First-principles data

1. a-InGaZnO₄ (cooling rate 3 K/ps), Ga atom (bonded to 5 O; 3.39 Å from the defect) at an O vacancy (charge +2; the missing O was bonded to 3 In; nearest metals In at 2.2 Å, In at 2.3 Å, In at 2.4 Å, Zn at 2.8 Å and Ga at 3.4 Å): LAK on r2SCAN geometries (remark: such values missed their lab check; a learned potential made the glass; includes a lasting rearrangement of the glass) ⁷¹Ga QCC (C_Q) 22.0 MHz